3C-SiC (#216), Te<sub>C</sub> center, +1 charge state with 1 unpaired e⁻, excluding scattering by free carriers by r2SCAN + T-matrix and Boltzmann transport (remark: this method missed its lab check on dopants that give free carriers; the defect's scattering is probably a little low; leaves out scattering by the defect's spin or reorientation; may not be converged in the phonon mesh) => κ<sub>L</sub> at 300 K with 1 × 10¹⁷ defects/cm³ 499 W/m-K, k<sub>L</sub> (300 K, defect conc. 1e18 cm⁻³) 469 W/m-K, lattice thermal conductivity (LTC) with 1 × 10^19 defects/cm^3 at T = 300 K 371 W/m-K, lattice thermal conductivity κ<sub>L</sub> (300 K, 1e20 defects/cm³) 182 W/m-K